According to SevenNet-l3i5 (machine-learned potential), neutral interstitial N in orthorhombic Zr₆NO₂ (#58) (36-atom cell, μi = μi(pure element)) has a formation energy E_f of -2.99 eV.
According to DFT-LDA, the (110) surface of ZrV2Ru3 (P4/mmm) (4.2 Å film) (remark: doubtful: it includes the strain energy of another functional's geometry) has a surface energy of 2.79 J m⁻².